DFT results

Crystal & Case & Theory & Remark & Shortest H–Si distance between the molecule and the surface (H in the molecule, Si in the surface) [Å] \\
\hline
Si(100)-(2×1), with one H on each dimer atom, carrying the product of Ru(PhEt)(Et-chd) → Ru(PhEt)* + Et-chd & H2 adsorbed, 1.18 nm² surface unit cell & r2SCAN+rVV10 & the precursor's own reaction is doubtful & 3.24 \\